First-principles data

hexagonal ScSH (#187); GW (G₀W₀@HSE06); calculated E_g 2.19 eV
La3AsS3 (P21/m), +1.6% uniaxial strain along [001]; r2SCAN+SOC; calculated E_g 0.62 eV